Calculated properties

formula, space group, system, functional, remark, density of states N(E) averaged over approximately E_F ± 0.4 eV [states/eV per atom]
Li2CdSiGe2, R3m, -, LDA, -, 0.221
TiHf2NbC4, P-1, "substitutional N on the C site (NC) (next to 3 Hf, 1 Nb and 2 Ti), 1 in 16", r2SCAN, -, 0.228
face-centered cubic Al, -, "neutral interstitial O (O_{i}), 27-atom cell", revPBE+D3(BJ), -, 0.353
WTi3O8, Cmmm, -, LDA, doubtful, 0.487